{"formula": "bare C54-TiSi2(001)", "case": "intact adsorbed SiCl4, coverage 0.64 per nm²", "xc": "r2SCAN on r2SCAN+rVV10 geometries", "remark": "the thin slab distorts; the surface is metastable, as it has a lower form; at best metastable, as a reacted form is lower", "work function after adsorption [eV]": 3.42}
{"formula": "SiO2/Si(110)", "case": "O atom (bonded to 2 Si at 1.62 to 1.66 Å with an angle of 142°; 3.3 Å from the defect's centre; 0.9 Å into the amorphous SiO2 from the interface) at a Si dangling bond (backed by three Si, a centre of the Pb family) (charge 0; spin moment 1 μB; 0.8 Å into the Si from the interface) in a stack", "xc": "r2SCAN ΔSCF on HSE06 geometries", "remark": "atoms' shifts narrowly missed their lab check; one small model of the interface; the mean of any spin-split line", "O 1s core-level shift relative to the same atom in the defect-free structure [eV]": 0.00}
{"formula": "monoclinic ZrO2 (P21/c) alloyed with Y and Ta at 12.5% and 12.5% of the metal sites, respectively", "case": "0 GPa, Zr24Y4Ta4O64 quasirandom supercell, single configuration", "xc": "r2SCAN+rVV10", "remark": "not checked against measurements", "⟨ε_∞⟩": 4.88}
{"formula": "hydrogen interstitial near the interface between monoclinic HfO2(001) and amorphous SiO2", "case": "within amorphous SiO2, 0.5 Å off interface 1, attached to 1 O in charge state q = +1, to 2 Hf in charge state q = -1", "xc": "HSE06 hybrid DFT", "remark": "one site in one model; the H stays a proton, with its electrons on the stack's own atoms; this method missed its lab check", "A_iso(177Hf) of the atom with the highest spin population, q = 0 [MHz]": 1.0}
{"formula": "AlN(0001) with three OH and one H2O per four top-layer Al atoms, one on each", "case": "etch step *Al + *OH + HF(g) → *Al-F + H2O(g) (HF turning OH into H2O), 1.00 nm² supercell", "xc": "transition-state theory on rev-vdW-DF2//r2SCAN+rVV10", "remark": "not checked against measurements; the polar slab has an unscreened field; the surface is metastable, as it has a lower form", "log10 of the reaction rate per free site (s⁻¹) from the gas at 1 Torr and 250 °C": 3.5, "log10 of the reaction rate per free site (s⁻¹) from the gas at 1 Torr and 600 °C": 2.7}
{"formula": "amorphous indium-gallium oxide (1:1 In:Ga)", "case": "O atom (neighbours Ga at 1.84 Å (which has 4 O), Ga at 1.88 Å (4 O), In at 2.08 Å (5 O); 3.06 Å from the defect) at interstitial H (charge -1; as H on metal; nearest metals In at 1.7 Å, In at 2.0 Å, Ga at 3.2 Å, Ga at 3.5 Å and In at 3.5 Å)", "xc": "LAK on r2SCAN geometries", "remark": "such values missed their lab check; a learned potential made the glass; usually not the lowest form at this charge; includes a lasting rearrangement of the glass", "¹⁷O quadrupolar coupling constant C_Q [MHz]": 5.34, "quadrupole asymmetry parameter η": 0.32}
{"formula": "rutile TiO2 supercell (8 formula units) containing 2 interstitial H plus 2 Ga substituting for Ti", "case": "most stable of the configurations tested, unstressed, P1 space group", "xc": "r2SCAN+rVV10", "remark": "not checked against measurements", "effective coordination number of Ga": 6, "largest Ga displacement magnitude u_max from ideal positions [Å]": 0.04, "largest O displacement magnitude u_max from ideal positions [Å]": 0.25, "average distance from H to its bonded neighbors [Å]": 0.984, "smallest nearest-neighbor distance around H [Å]": 0.982, "effective coordination number of H": 1}
{"formula": "gaseous CH2FCHF", "case": "name: 1,2-difluoroethyl radical", "xc": "binary-encounter-Bethe (BEB) theory on Hartree-Fock orbitals with an ωB97M-V threshold", "remark": "not checked against measurements", "rate coefficient for ionization by electron impact (Maxwell–Boltzmann distribution, k_BT_e = 2 eV) [m³/s]": 7.3e-17, "rate coefficient for ionization by electron impact (Maxwell–Boltzmann distribution, k_BT_e = 3 eV) [m³/s]": 5.9e-16, "rate coefficient for ionization by electron impact (Maxwell–Boltzmann distribution, k_BT_e = 5 eV) [m³/s]": 4.4e-15, "rate coefficient for ionization by electron impact (Maxwell–Boltzmann distribution, k_BT_e = 10 eV) [m³/s]": 2.9e-14}
{"formula": "MoOBr4(ads) → MoOBr3(ads) + Br(ads) on the Mo(111) surface", "xc": "harmonic transition-state theory on r2SCAN+rVV10//rev-vdW-DF2", "remark": "the same calculation in rev-vdW-DF2 missed its lab check on barriers; no saddle, as the path falls straight to the products; a reactant or product has no intact minimum; further bonds break past the saddle", "base-10 logarithm of the per-site reverse rate constant in s⁻¹ at 300 °C and unit coverages": 9.4}
{"formula": "w-ZnO:Mg with Mg at 25% of cation sites, located in every other (0001) cation plane", "case": "stress: 0, cell: Zn36Mg12O48, polarization switching: homogeneous, path: via layered hexagonal", "xc": "r2SCAN+rVV10", "remark": "this method missed its lab check; real films switch at far lower fields", "theoretical intrinsic coercivity from the steepest slope of the polarization-reversal path, forward [MV/cm]": 14.0, "intrinsic switching field from the maximum slope of the energy path, backward [MV/cm]": 14.0}
{"formula": "isolated Ti⁰–La⁰ atom pair", "case": "lowest electronic state found, head-on collision, vs. center-of-mass energy", "xc": "scalar-relativistic LDA", "remark": "not checked against measurements", "minimum internuclear distance at a collision energy of 1 eV [Å]": 1.741, "minimum internuclear distance at a collision energy of 3 eV [Å]": 1.683, "minimum internuclear distance at a collision energy of 10 eV [Å]": 1.551, "minimum internuclear distance at a collision energy of 30 eV [Å]": 1.356, "minimum internuclear distance at a collision energy of 100 eV [Å]": 1.094, "minimum internuclear distance at a collision energy of 300 eV [Å]": 0.853}
{"formula": "clean TiN(100) versus amorphous SiO2 with a surface OH density of 4.1 per nm²", "case": "initial uptake of (1-ethyl-1,4-cyclohexadiene)(ethylbenzene)ruthenium after the inhibitor 3-hexyne (100 Pa; a layer with a one-molecule gap in each cell wherever it stays), precursor supplied at 10 Pa", "xc": "transition-state theory on optB88-vdW//r2SCAN+rVV10 (no better than guessing on published processes)", "remark": "r2SCAN+rVV10 missed its lab check on sticking probabilities; first steps on ideal surfaces, not a film's selectivity; one patch of a glass that a learned potential made; the reference surface relaxed to a lower form; the slab has a lower form; this approach missed its lab check on selectivity; uptake on SiO2 is rough; uptake on TiN(100) is rough", "orders of magnitude in uptake-rate ratio, TiN(100) over SiO2, at 150 °C": -16.6}
{"formula": "Ru self-diffusion along the coincidence interface of Ru(0001) with two sheets of graphene", "case": "graphene strained by -1% and -1% to fit a 13:16 surface-cell match at 13.9° rotation", "xc": "RPBE+D4", "remark": "the same calculation in r2SCAN missed its lab check; an idealized interface; its dispersion energy is unsure", "ruthenium self-interstitial formation energy [eV]": 3.79}
{"formula": "reaction TaCp(CO)* → Ta(Cp)* + CO* on Si-terminated TaSi2(10-12)", "xc": "harmonic transition-state theory on optB88-vdW//rev-vdW-DF2", "remark": "the same calculation in rev-vdW-DF2 missed its lab check on barriers; the surface itself rearranges", "decadic logarithm of the forward rate coefficient in s⁻¹ at 200 °C": 7.2, "decadic logarithm of the forward rate coefficient in s⁻¹ at 300 °C": 8.4, "decadic logarithm of the forward rate coefficient in s⁻¹ at 400 °C": 9.2}
{"formula": "Si0.5Ge0.5(100)-(2×1) with its dimer atoms each bearing one H", "case": "etch step (*Si)2(*SiH)GeH + H2O(g) → (*Si)2GeH(OH) + *SiH2 (H2O breaking the Ge-Si dimer bond), initial Ge site coordination: 1 H at 1.54 Å + 3 Si at 2.40/2.41/2.44 Å, A_cell = 1.22 nm²", "xc": "r2SCAN+rVV10", "remark": "one random arrangement of the alloy", "new germanium–oxygen bond length in the product [Å]": 1.80, "new silicon–hydrogen bond length in the product [Å]": 1.48}
{"formula": "clean Cu(111) surface", "case": "reaction [C4H9S]* + TaCl5 → Cl* + [C4H9S]TaCl4 at a full inhibitor layer of butanethiol (bound by BuSH → C4H9S* + ½ H2; 6.1 per nm²), less one molecule per cell,, in-plane cell area 1.48 nm², pressure of the gas 10 Pa", "xc": "transition-state theory on optB88-vdW//r2SCAN+rVV10", "remark": "not checked against measurements; from a constrained structure, not a true saddle; the top may be a constrained point on the way into the layer; with estimated vibrations", "Arrhenius activation energy for reaction from the adsorbed state (400 °C) [eV]": 1.18, "log10 of the rate constant from the adsorbed state in s⁻¹ at 400 °C": 3.3, "log10 of the reaction probability at 400 °C": -7.7}